Simulation summary

1. Rb4AuI3 (space group Cmmm): GGA-PBEsol (remark: without LO-TO splitting) highest optical phonon frequency at Γ 89 cm-1
2. CdNbPt2 (space group P4/mmm): vdW-DF-C09 electronic density of states near the Fermi level (within about 0.2 eV) 0.407 states/eV per atom, avg. Fermi velocity v_F 6.248 10⁵ m/s
3. BaSc2Mg (space group Fm-3m): LDA+SOC computed band gap 0.00 eV
4. GaAl3PAs3 (space group Pm): GGA-PBEsol formation energy -0.43 eV per atom
5. BiTeS2 (space group C2): r2SCAN+D3(BJ) volume per atom 30.0 Å³ per atom
6. LiSnBr3 (space group P21/m), under +2.25% shear between [100] and [010]: r²SCAN mean nearest-neighbor separation 2.670 angstrom, shortest bond length from Br to its first coordination sphere 2.531 angstrom, maximum first-shell bond length around bromine 3.118 angstrom
7. BiInS3 (space group R-3): r²SCAN mean high-frequency relative permittivity 9.773, long-wavelength refractive index n_∞ averaged over polarisation directions 3.126
8. BeZnS2 (space group Pmn21): GGA-PBEsol bulk modulus B_0 86 GPa
9. NiZn2Al6 (space group P-62m): HSE06 electronic density of states near the Fermi level (within about 0.2 eV) 0.246 states/eV per atom
10. Al4PAs3 (space group R3m): GGA-PBEsol conduction-band effective mass 0.32 mₑ
11. W8AlC3 (space group P422): GGA-PBEsol v_t (polycrystal) 2.477 km s⁻¹, elastic Debye temperature θ_D 356.9 K
12. NiCu4 (space group C2/m): TM (remark: doubtful: the cell isn't fully relaxed) electronic density of states near the Fermi level (within about 0.4 eV) 0.548 states/eV per atom
13. Zr2PdSb3 (space group P-4m2), (001)-plane biaxial strain: +1.5%: PET-OMat-S (machine-learned potential) (remark: without LO-TO splitting) highest optical phonon frequency at Γ 182 cm-1
14. ZnHgS2 (space group P3m1): Stillinger-Weber (force field) (remark: without LO-TO splitting) highest optical phonon frequency at Γ 450 cm-1
15. LaAu2Al (space group R-3m): PET-OMat-S (machine-learned potential) (remark: doubtful: it relaxed to a cell whose proportions differ from the given one's by over 8%) min. optical phonon freq. at Γ (imag. as negative) 72.84 cm-1
16. Ti5Au (space group Cmmm): HSE06 volume per atom 16.9 Å³ per atom